Within r2SCAN, ZrNiZnAl (F-43m) is found to have a C_abs/V of a small sphere in water (400–700 nm) of 11 μm²/μm³ and a C_abs/V of a small sphere in water (700–1350 nm) of 4.9 μm²/μm³.
Within r2SCAN, BaGdO3 (R-3c, rhombohedral) is found to have a D_calc of 6.80 g/cm3.